DFT results

formula & symmetry & system & theory & result \\
\hline
tetragonal AlLu$_2$GdC & P4/mmm & - & r2SCAN meta-GGA & net magnetic moment μ 0.00 Bohr magnetons per atom \\
orthorhombic Al$_5$Pr$_2$Si & Amm2 & - & r2SCAN meta-GGA & bulk modulus B 72 GPa \\
PBr3Cl6 & P1 & - & r2SCAN+D4 & ΔH$_f$ -0.49 eV atom⁻¹ \\
hexagonal WTiC$_2$ & P6$_3$/mmc & - & r2SCAN meta-GGA & ΔH$_f$ -0.61 eV atom⁻¹ \\
B2 CdSc & - & (100)-oriented surface & r2SCAN meta-GGA & E$_{surf}$ 1.39 J m-2 \\
monoclinic Ta$_2$Hf$_3$Fe$_2$O$_{13}$ & C2/m & - & DFT (PBE) & maximum local moment m$_{max}$ 3.30 μB; magnetization 0.00 T; modulus of the electron spin polarization P(E$_F$) 0.0 % \\
orthorhombic MnNa$_2$Br$_4$ & Cmmm & - & r2SCAN+U+rVV10 & maximum local moment m$_{max}$ 4.58 μB; magnetization 0.00 T; FM stabilisation energy against the most favourable competing order -1 meV per magnetic atom \\
hexagonal Mn$_5$Ge$_3$C & P6$_3$/mcm & - & DFT (PBE) & volume per atom 12.2 A^3/atom \\
triclinic BeVO$_6$As & P1 & - & r2SCAN meta-GGA & ΔH$_f$ -2.13 eV atom⁻¹ \\
rhombohedral NiFe$_3$Y$_2$ & R$\bar{3}$m & - & r2SCAN meta-GGA & mass density 6.80 g/cm3; formation energy ΔE$_{cp}$ relative to the most competing phases 80 meV atom⁻¹; crystal binding energy relative to isolated atoms 4.54 eV atom⁻¹; DOS at the Fermi level 0.71 per eV per atom \\
cubic HgKCl$_3$ & Pm$\bar{3}$m & - & HSEsol & net magnetic moment μ 0.00 Bohr magnetons per atom \\
monoclinic MnLiCs$_2$F$_6$ & C2 & - & the learned potential PET-OMATPES, at its own relaxed structure and not DFT's & volume V after geometry optimisation with a machine-learned force field 17.44 A^3/atom; E$_f$ (MLIP energies, MLIP-relaxed geometries) -3.002 eV atom⁻¹; MLIP energy above competing phases (MLIP-relaxed structures) 77 meV atom⁻¹ \\